Computed values

[PBE0-D3(BJ)//ωB97X-D3(BJ)] formation of SiH2ClSiCl3 from SiH2Cl2 and SiCl2 via gas-phase insertion: reaction enthalpy at 298 K = -151.3 kJ/mol
[r2SCAN-D4//PBE0-D3(BJ)] the gas-phase reaction SiMe2(NH2)2 → SiMe2(NH2) + NH2 (remark: not checked against measurements): bond dissociation enthalpy at 298 K = 428.5 kJ/mol
[LAK] interstitial B in the stack Mo(110)/amorphous SiO2/Mo(110), with 1.8 additional O/nm², 1.7 Å from the electrode's outer plane at interface 1, 8.9×10¹³ per cm² (remark: one site in one model; includes a wider rearrangement of the stack; another form of the defect shifts it differently; only its sign was checked against measurements): shift of the electron barrier (positive if the effective work function rises) = -0.28 eV
[rev-vdW-DF2] adsorbed CH3CN on Ir(111) (remark: this method missed its lab check): adsorption energy (negative if bound) = -1.35 eV, formation energy (against CH4(g), NH3(g) and H2(g)) = 2.05 eV
[ωB97M-V//r2SCAN+rVV10] hydroxylated (101) surface of α-cristobalite SiO2, 4.9 OH nm⁻², all single silanols, reaction O-Sn(NMe2)3* + OH → O-Sn(NMe2)2(OH)* + NMe2 (ligand's substitution by a radical; following O-H* + Sn(NMe2)4 → O-Sn(NMe2)3* + HNMe2; the grafted Sn is bonded to one O of the surface), 1.63 nm² cell (remark: not checked against measurements; an electron probably moves on adsorption; the saddle may be that of another motion; the surface has already gained unpaired spins): activation barrier (from the adsorbed state) = 0.28 eV, overall barrier (largest rise from any state to a later one, desorption included) = 0.77 eV
[LAK on r2SCAN geometries] amorphous In-Ga oxide (In:Ga = 3:1), O atom (bonded to 1 In and 2 Ga; 3.07 Å from the defect) at interstitial H (charge -1; as a hydroxyl; nearest metals In at 2.7 Å, In at 2.7 Å, In at 2.7 Å, Ga at 2.8 Å and In at 3.2 Å) (remark: such values missed their lab check; a learned potential made the glass; metals trap two of the electrons, and in HSE06 such forms are almost never as stable as charge +1; includes a lasting rearrangement of the glass): quadrupole coupling C_Q of ¹⁷O = 4.62 MHz
[ωB97M-V//PBE0-D3(BJ)] gas-phase reaction Li(OEt) → Li + OEt (remark: not checked against measurements): bond dissociation enthalpy at 298 K = 373.4 kJ/mol, Gibbs energy of reaction at 298 K and 1 bar = 336 kJ/mol, Gibbs energy of reaction at 500 K and 1 bar = 310 kJ/mol, Gibbs energy of reaction at 700 K and 1 bar = 284 kJ/mol
[HSE06 band edges on the r2SCAN+rVV10 line-up] short-circuited SrVO3(001)/Hf0.5Zr0.5O2(001)/SrVO3(001) capacitor with a polar Pca2_1 film and SrO-terminated electrodes, 8 cation planes thick, ordered alloy, cubic perovskite SrVO3 strained to fit the film, abrupt single-domain model, polarization counted from cubic fluorite (remark: this method missed its lab check; the electrode is strained by up to 6.8%; sensitive to spin): electron barrier (interface that the polarization points away from) = 2.10 eV, electron barrier (interface that the polarization points toward) = 2.45 eV, hole barrier (interface that the polarization points away from) = 3.67 eV, hole barrier (interface that the polarization points toward) = 3.32 eV
[LAK on r2SCAN geometries] amorphous mixed oxide of indium, gallium and zinc in the atomic proportions 4:2:3, Zn atom (bonded to 4 O at 1.93 to 2.09 Å), defect-free, quenched sample 4 (remark: such values missed their lab check; a learned potential made the glass): quadrupole coupling C_Q of ⁶⁷Zn = 22.5 MHz
[transition-state theory with Eckart tunneling on PBE0-D3(BJ)//ωB97X-D3(BJ)] metathesis reaction SiHCl3 + AlCl3 → SiCl4 + AlHCl2 in the gas phase (remark: not checked against measurements): log10 of the rate constant in cm³ molecule⁻¹ s⁻¹ (100 °C, high-pressure limit) = -25.2, log10 of the rate constant in cm³ molecule⁻¹ s⁻¹ (200 °C, high-pressure limit) = -23.0, log10 of the rate constant in cm³ molecule⁻¹ s⁻¹ (300 °C, high-pressure limit) = -21.6, log10 of the rate constant in cm³ molecule⁻¹ s⁻¹ (400 °C, high-pressure limit) = -20.6
[optB88-vdW//r2SCAN+rVV10] clean Mo(110) surface, reaction MoO2Cl2 → MoO2Cl* + Cl* at a full inhibitor layer of HCOOH (bound by HCOOH → CHO2* + ½ H2; 7.2 per nm²), 1.54 nm² cell (remark: not checked against measurements; the adsorbed precursor is ionized, so this holds only at about one per cell; the top may be a constrained point on the way into the layer): activation barrier (from the adsorbed state) = 1.55 eV
[LDA] polar orthorhombic ZrO2 with both Ge substitution (6.25% of cation sites) and uncompensated O-site vacancies (3.12% of O sites), stress-free, one quasi-random Zr30Ge2O62 cell, single domain, axis 1 the long one and 3 along the polarization as counted from fluorite (remark: not checked against measurements; functionals disagree widely): piezoelectric constant d33 = -7.7 pm/V, piezoelectric constant d33,f of a clamped film (along c) = -9.96 pm/V
[r2SCAN on HSE06 geometries] monoclinic HfO2 (P21/c), Sc on Hf's site, charge 0, spin 1/2, about C1 symmetry, nucleus: O with 2 Hf at 2.02 to 2.03 Å and 1 Sc at 2.14 Å, 2.75 Å from the atom with the most spin (remark: a lower, rearranged state exists): quadrupole coupling eQVzz/h of ¹⁷O = 1.02 MHz, net spin on the atom (in its Voronoi cell) = 0.050 electrons
[r2SCAN] InGaZnO4 (amorphous, low density, 5.53 g/cm³), O atom (bonded to 2 Ga and 1 Zn; 2.95 Å from the defect) at an O vacancy holding one H (charge -1; as H on metal; the missing O was bonded to 1 In and 2 Ga; nearest metals Ga at 1.6 Å, In at 2.3 Å, Ga at 2.6 Å, Zn at 3.5 Å and Ga at 3.5 Å) (remark: not checked against measurements; a learned potential made the glass; metals trap two of the electrons, and in HSE06 such forms are almost never as stable as charge +1; includes a lasting rearrangement of the glass; without the cell's charged background, about 0.2 eV higher per unit of positive charge; with the core hole its sign may differ): initial-state O 1s binding-energy shift (relative to its element's mean in the defect-free film) = 0.29 eV, initial-state O 1s binding-energy shift (relative to the same atom without the defect) = 0.12 eV
[r2SCAN+rVV10] C2H6 on clean InP(110), coverage 0.68 per nm², intact: deformation energy of the surface = 0.00 eV, deformation energy of the adsorbate = 0.01 eV, interaction energy of the deformed adsorbate and surface = -0.32 eV, nonlocal dispersion term of the adsorption energy = -0.16 eV
[HSE06] Sr-doped tetragonal (P42/nmc) Hf0.25Zr0.75O2 with Sr on 3.12% of cation sites and compensating vacancies on 1.56% of O sites, stress-free, one quasi-random Zr24Hf7SrO63 cell (remark: not checked against measurements; the tetragonal cell is distorted, and is tetragonal only on average): calculated band gap (counting any defect levels) = 5.67 eV
[LDA] polar orthorhombic (Pca21) ZrO2, (001) film at +1% biaxial strain, lowest unconstrained path found for polarization reversal in 32 formula units (remark: not checked against measurements): switching barrier = 33.9 meV per formula unit
[RPBE//rev-vdW-DF2] BO adsorbed on Ni-terminated δ-Ni2Si(100) (axes b < a < c) (remark: the same calculation in rev-vdW-DF2 missed its lab check): formation energy (against BH3(g), H2O(g) and H2(g)) = -1.63 eV
[r2SCAN+rVV10//rev-vdW-DF2] reaction CH2CHO* + O* → CHCHO* + OH* on the W(110) surface (remark: not checked against measurements): reaction energy (each species adsorbed separately) = 0.70 eV
[PBEsol] Ru (P6_3/mmc), Si randomly substituted for Ru, 6.2 per 100 lattice sites: density = 12.1 g/cm³, volume change from the perfect crystal with as many sites (uncertain by 0.5 points or more) = -0.3 %
[CCSD(T)//ωB97X-D3(BJ)] gas-phase dissociative ionization e⁻ + Sb(OEt)2 → Sb(OEt) + OEt⁺ (rearranged) + 2 e⁻ (remark: not checked against measurements): thermochemical threshold energy at 0 K = 9.22 eV
[DD-PBE0] one F atom replacing one O atom in amorphous In-Ga-Zn oxide (In:Ga:Zn atomic ratio 3:1:1), at an O site originally bonded to Zn at 1.92 Å, In at 2.06 Å, In at 2.08 Å (remark: a learned potential made the glass; not checked against measurements; one site in one model; the ion has left its site, so it's more like an interstitial near a neutral vacancy): transition level below conduction band (+1/-1) = -0.20 eV
[r2SCAN] Sn at the coincidence heterointerface formed by Ta-terminated trigonal Ta2N(0001) and Cu(111), one solute atom per 0.72 nm², matched at 13:9 surface cells, rotated by 13.9°, Ta2N strained by -1.2% and -1.2% (remark: not checked against measurements; an idealized interface, with no sites tried inside the Ta2N; the conductor would break within itself first): free-surface segregation energy from a substitutional site in bulk Cu (negative if bound) (solute on the Cu fracture surface) = -1.51 eV
[r2SCAN-D4//ωB97X-D3(BJ)] gaseous SiClBr, name: bromochlorosilylene: adiabatic ionization energy = 9.15 eV